| Compound | Space group | Functional | Result |
|---|---|---|---|
| Ba3CeCrS6 | R-3c | r²SCAN+rVV10 | mean Bader charge (Ba) 1.48 e; mean Bader charge (Ce) 1.82 e; mean Bader charge (Cr) 1.40 e; mean Bader charge (S) -1.28 e |
| SnMg₂Se₄ | Pnma | r²SCAN+rVV10 | mean Bader charge (Mg) 1.68 e; mean Bader charge (Sn) 1.30 e; mean Bader charge (Se) -1.16 e |
| C₁₀H₁₈AuClCuN₄O₄ | C222₁ | r²SCAN+rVV10 | mean Bader charge (N) -1.26 e; mean Bader charge (H) 0.07 e; mean Bader charge (Cu) 1.18 e; mean Bader charge (Au) 0.34 e; mean Bader charge (C) 0.31 e; mean Bader charge (O) -1.05 e |
| AgPtSrBa | Amm2 | r2SCAN meta-GGA | mean Bader charge (Ba) 1.16 e; mean Bader charge (Sr) 1.33 e; mean Bader charge (Pt) -1.57 e; mean Bader charge (Ag) -0.92 e |
| BaLaFeO4 | Pnma | r²SCAN+U | mean Bader charge (Ba) 1.56 e; mean Bader charge (La) 2.12 e; mean Bader charge (Fe) 1.76 e; mean Bader charge (O) -1.36 e |
| SnInSc₆ | P4/mmm | r2SCAN meta-GGA | mean Bader charge (Sc) 0.81 e; mean Bader charge (In) -2.45 e; mean Bader charge (Sn) -2.42 e |
| NaAsS₂ | P2₁/c | r2SCAN meta-GGA | mean Bader charge (Na) 0.87 e; mean Bader charge (As) 0.86 e; mean Bader charge (S) -0.86 e |
| ZrAgZn | P-6m2 | r2SCAN meta-GGA | mean Bader charge (Zr) 1.21 e; mean Bader charge (Ag) -0.83 e; mean Bader charge (Zn) -0.38 e |
| Sc2IrZn16 | R3m | r2SCAN meta-GGA | mean Bader charge (Sc) 1.55 e; mean Bader charge (Ir) -1.26 e; mean Bader charge (Zn) -0.12 e |
| ordered CuGa₀.₅Al₀.₅ | Pmmn | r2SCAN meta-GGA | mean Bader charge (Cu) -0.52 e; mean Bader charge (Ga) -0.37 e; mean Bader charge (Al) 1.42 e |
| AgCs₂P | Cmcm | r²SCAN+rVV10 | mean Bader charge (Cs) 0.70 e; mean Bader charge (Ag) -0.19 e; mean Bader charge (P) -1.20 e |
| ZnRu₄Ti₃ | R3̄m | r2SCAN meta-GGA | mean Bader charge (Ti) 1.44 e; mean Bader charge (Ru) -1.12 e; mean Bader charge (Zn) 0.17 e |
| Ga₄Au₂Pd | C2/m | r2SCAN meta-GGA | mean Bader charge (Pd) -0.59 e; mean Bader charge (Au) -0.75 e; mean Bader charge (Ga) 0.52 e |
| InIr₂Ca₆ | Immm | r2SCAN meta-GGA | mean Bader charge (Ca) 1.20 e; mean Bader charge (Ir) -2.64 e; mean Bader charge (In) -1.95 e |
| PbAgTlF₆ | P4₂nm | r2SCAN meta-GGA | mean Bader charge (Tl) 1.91 e; mean Bader charge (Ag) 0.82 e; mean Bader charge (Pb) 1.65 e; mean Bader charge (F) -0.73 e |
| La4BiPSe2 | P2/m | r²SCAN+rVV10 | mean Bader charge (La) 1.59 e; mean Bader charge (Bi) -1.58 e; mean Bader charge (P) -1.87 e; mean Bader charge (Se) -1.46 e |